Simulation summary

LAK on r2SCAN geometries predicts that an H atom (neighbours Zn at 1.74 Å (which has 4 O), In at 2.00 Å (4 O); nearest O at 2.80 and 2.85 Å) at an O vacancy holding one H (charge +1; as H on metal; the missing O was bonded to 2 In and 1 Zn; nearest metals Zn at 1.9 Å, In at 2.2 Å, In at 2.5 Å, Zn at 3.2 Å and In at 3.2 Å) in amorphous In-Zn oxide (In:Zn = 5:1) (remark: such values missed their lab check, which had only other elements; a learned potential made the glass) has a ²H quadrupole coupling C_Q (eQV_zz/h) of 0.041 MHz and an EFG tensor asymmetry of 0.57. LAK on r2SCAN geometries predicts that an H atom (neighbours Ga at 1.57 Å (which has 3 O), Zn at 1.99 Å (3 O); nearest O at 2.54 and 2.56 Å) at an O vacancy holding two H (charge 0; as two H on metals; the missing O was bonded to 1 Ga and 3 Zn; nearest metals Ga at 1.7 Å, Zn at 2.2 Å, Zn at 2.4 Å, Zn at 2.5 Å and Zn at 3.3 Å) in Ga-Zn-O in the amorphous phase (Ga:Zn at. ratio 1:2) (remark: such values missed their lab check, which had only other elements; a learned potential made the glass; includes a lasting rearrangement of the glass) has a ²H quadrupole coupling C_Q (eQV_zz/h) of 0.078 MHz and an EFG tensor asymmetry of 0.17. LAK on r2SCAN geometries predicts that an H atom (of a hydroxyl; nearest O at 1.000 and 1.71 Å; its O has Zn at 1.96 Å (which has 4 O), Zn at 2.18 Å (5 O), In at 2.28 Å (6 O)) at interstitial H (charge -1; as a hydroxyl; nearest metals Zn at 2.5 Å, Zn at 2.7 Å, In at 2.8 Å, Zn at 2.8 Å and In at 3.1 Å) in In-Zn-O in the amorphous phase (In:Zn at. ratio 1:2) (remark: such values missed their lab check, which had only other elements; a learned potential made the glass; it may ionize in a larger cell; metals trap two of the electrons, and in HSE06 such forms are almost never as stable as charge +1; includes a lasting rearrangement of the glass) has a ²H quadrupole coupling C_Q (eQV_zz/h) of 0.192 MHz and an EFG tensor asymmetry of 0.03. LAK on r2SCAN geometries predicts that an H atom (neighbours Ga at 1.71 Å (which has 4 O), In at 2.01 Å (5 O); nearest O at 2.48 and 2.51 Å) at an O vacancy holding one H (charge -1; as H on metal; the missing O was bonded to 1 In and 2 Ga; nearest metals In at 1.8 Å, Ga at 1.8 Å, Ga at 2.4 Å, Zn at 2.8 Å and In at 2.9 Å) in a-In–Ga–Zn–O with cation ratio In:Ga:Zn = 2:3:1 (remark: such values missed their lab check, which had only other elements; a learned potential made the glass; metals trap two of the electrons, and in HSE06 such forms are almost never as stable as charge +1) has a ²H quadrupole coupling C_Q (eQV_zz/h) of 0.042 MHz and an EFG tensor asymmetry of 0.82. LAK on r2SCAN geometries predicts that an H atom (of a hydroxyl; nearest O at 0.974 and 1.72 Å; its O has In at 2.09 Å (which has 4 O), In at 2.35 Å (7 O), In at 2.53 Å (6 O)) at interstitial H (charge -1; as a hydroxyl; nearest metals Ga at 2.3 Å, In at 2.4 Å, In at 2.5 Å, In at 2.7 Å and In at 2.8 Å) in In-Ga-O in the amorphous phase (In:Ga at. ratio 2:1) (remark: such values missed their lab check, which had only other elements; a learned potential made the glass; it may ionize in a larger cell; metals trap two of the electrons, and in HSE06 such forms are almost never as stable as charge +1) has a ²H quadrupole coupling C_Q (eQV_zz/h) of 0.254 MHz and an EFG tensor asymmetry of 0.06. HSE06 on r2SCAN geometries predicts that an H atom (of a hydroxyl; nearest O at 0.991 and 1.71 Å; its O has Zn at 2.02 Å (which has 5 O), In at 2.33 Å (5 O), In at 2.33 Å (5 O)) at interstitial H (charge -1; as a hydroxyl; nearest metals Zn at 2.5 Å, In at 2.7 Å, In at 2.8 Å, In at 3.0 Å and Zn at 3.1 Å) in a-In–Ga–Zn–O with cation ratio In:Ga:Zn = 2:1:2 (remark: such values missed their lab check, which had only other elements; a learned potential made the glass; metals trap two of the electrons, and in HSE06 such forms are almost never as stable as charge +1; includes a lasting rearrangement of the glass) has a ²H quadrupole coupling C_Q (eQV_zz/h) of 0.220 MHz and an EFG tensor asymmetry of 0.03. r²SCAN gives an H atom (of a hydroxyl; nearest O at 0.976 and 3.00 Å; its O has Zn at 1.98 Å (which has 4 O), Zn at 2.10 Å (3 O), In at 2.44 Å (5 O); H at 1.71 Å) at two interstitial H from a split H2 (charge 0; as one H on metal and a hydroxyl; the metals nearest to either H are In at 1.7 Å, Zn at 2.4 Å, Zn at 2.4 Å, In at 2.8 Å and Zn at 3.4 Å) in amorphous InGaZnO4 of low density (4.75 g/cm³) (remark: such values missed their lab check, which had only other elements; a learned potential made the glass; the structure isn't a minimum in HSE06) a ²H quadrupole coupling C_Q (eQV_zz/h) of 0.269 MHz and an EFG tensor asymmetry of 0.04. HSE06 on r2SCAN geometries predicts that an H atom (neighbours Zn at 1.62 Å (which has 3 O), Zn at 1.93 Å (4 O), In at 2.22 Å (5 O); nearest O at 2.37 and 2.77 Å) at interstitial H (charge -1; as H on metal; nearest metals Zn at 1.6 Å, Zn at 1.9 Å, In at 2.2 Å, Zn at 3.0 Å and Zn at 3.1 Å) in amorphous In-Zn oxide (In:Zn = 1:3) (remark: such values missed their lab check, which had only other elements; a learned potential made the glass; usually not the lowest form at this charge) has a ²H quadrupole coupling C_Q (eQV_zz/h) of 0.060 MHz and an EFG tensor asymmetry of 0.45. LAK on r2SCAN geometries predicts that an H atom (of a hydroxyl; nearest O at 0.991 and 1.56 Å; its O has Ga at 1.92 Å (which has 4 O), Ga at 2.13 Å (5 O), In at 2.42 Å (6 O)) at interstitial H (charge -1; as a hydroxyl; nearest metals Ga at 2.4 Å, Ga at 2.5 Å, Ga at 2.6 Å, Ga at 2.6 Å and In at 2.8 Å) in amorphous In-Ga oxide (In:Ga = 1:2) (remark: such values missed their lab check, which had only other elements; a learned potential made the glass; metals trap two of the electrons, and in HSE06 such forms are almost never as stable as charge +1; includes a lasting rearrangement of the glass) has a ²H quadrupole coupling C_Q (eQV_zz/h) of 0.200 MHz and an EFG tensor asymmetry of 0.09. LAK on r2SCAN geometries predicts that an H atom (of a hydroxyl; nearest O at 0.975 and 1.85 Å; its O has Zn at 2.03 Å (which has 4 O), In at 2.22 Å (5 O), Ga at 2.27 Å (5 O)) at interstitial H (charge +1; as a hydroxyl; nearest metals Zn at 2.2 Å, Zn at 2.4 Å, In at 2.6 Å, Zn at 2.6 Å and Ga at 2.9 Å) in a-In–Ga–Zn–O with cation ratio In:Ga:Zn = 1:3:2 (remark: such values missed their lab check, which had only other elements; a learned potential made the glass) has a ²H quadrupole coupling C_Q (eQV_zz/h) of 0.256 MHz and an EFG tensor asymmetry of 0.08. r²SCAN predicts that an H atom (of a hydroxyl; nearest O at 0.975 and 2.60 Å; its O has In at 2.22 Å (which has 5 O), In at 2.30 Å (5 O), In at 2.44 Å (6 O); H at 1.70 Å) at two interstitial H from a split H2 (charge 0; as one H on metal and a hydroxyl; the metals nearest to either H are Zn at 1.7 Å, In at 2.1 Å, In at 2.6 Å, In at 2.8 Å and In at 2.9 Å) in In-Zn-O in the amorphous phase (In:Zn at. ratio 2:1) (remark: such values missed their lab check, which had only other elements; a learned potential made the glass) has a ²H quadrupole coupling C_Q (eQV_zz/h) of 0.270 MHz and an EFG tensor asymmetry of 0.02. HSE06 on r2SCAN geometries gives an H atom (neighbours Zn at 1.66 Å (which has 2 O), Zn at 1.69 Å (3 O); nearest O at 2.59 and 2.60 Å) at an O vacancy holding two H (charge 0; as two H on metals; the missing O was bonded to 4 Zn; nearest metals Zn at 1.7 Å, Zn at 2.0 Å, Zn at 2.1 Å, Zn at 2.6 Å and In at 3.1 Å) in In-Zn-O in the amorphous phase (In:Zn at. ratio 1:5) (remark: such values missed their lab check, which had only other elements; a learned potential made the glass) a ²H quadrupole coupling C_Q (eQV_zz/h) of 0.047 MHz and an EFG tensor asymmetry of 0.67. r²SCAN gives an H atom (of a hydroxyl; nearest O at 0.978 and 1.91 Å; its O has Ga at 1.88 Å (which has 4 O), Ga at 1.96 Å (6 O)) at interstitial H (charge +1; as a hydroxyl; nearest metals Ga at 2.4 Å, Ga at 2.5 Å, Ga at 2.5 Å, Ga at 2.6 Å and Ga at 3.0 Å) in Ga₂O₃ in the amorphous state (remark: such values missed their lab check, which had only other elements; a learned potential made the glass) a ²H quadrupole coupling C_Q (eQV_zz/h) of 0.247 MHz and an EFG tensor asymmetry of 0.07. HSE06 on r2SCAN geometries gives an H atom (of a hydroxyl; nearest O at 0.982 and 2.07 Å; its O has Ga at 1.93 Å (which has 4 O), Zn at 2.06 Å (4 O), In at 2.31 Å (6 O)) at interstitial H (charge +1; as a hydroxyl; nearest metals Ga at 2.4 Å, Zn at 2.5 Å, Ga at 2.7 Å, Zn at 2.8 Å and In at 2.9 Å) in a-In–Ga–Zn–O with cation ratio In:Ga:Zn = 1:1:2 (remark: such values missed their lab check, which had only other elements; a learned potential made the glass) a ²H quadrupole coupling C_Q (eQV_zz/h) of 0.247 MHz and an EFG tensor asymmetry of 0.01. LAK on r2SCAN geometries gives an H atom (neighbours Zn at 1.69 Å (which has 2 O), Zn at 1.79 Å (3 O); nearest O at 2.52 and 2.61 Å) at an O vacancy with one H 2.9 Å away (charge -1; as H on metal; the missing O was bonded to 1 Ga and 3 Zn; the metals nearest to the vacant site are Zn at 1.7 Å, Ga at 1.7 Å, Zn at 1.7 Å, Zn at 2.6 Å and Zn at 2.9 Å) in a-In–Ga–Zn–O with cation ratio In:Ga:Zn = 1:3:6 (remark: such values missed their lab check, which had only other elements; a learned potential made the glass; metals trap two of the electrons, and in HSE06 such forms are almost never as stable as charge +1) a ²H quadrupole coupling C_Q (eQV_zz/h) of -0.038 MHz and an EFG tensor asymmetry of 0.80. LAK on r2SCAN geometries gives an H atom (neighbours Zn at 1.64 Å (which has 3 O), Zn at 1.74 Å (3 O); nearest O at 2.65 and 2.88 Å) at an O vacancy holding one H (charge +1; as H on metal; the missing O was bonded to 1 In and 2 Zn; nearest metals Zn at 1.9 Å, Zn at 2.0 Å, In at 2.3 Å, Zn at 2.8 Å and Zn at 3.1 Å) in a-In–Ga–Zn–O with cation ratio In:Ga:Zn = 5:1:6 (remark: such values missed their lab check, which had only other elements; a learned potential made the glass; includes a lasting rearrangement of the glass) a ²H quadrupole coupling C_Q (eQV_zz/h) of 0.074 MHz and an EFG tensor asymmetry of 0.25.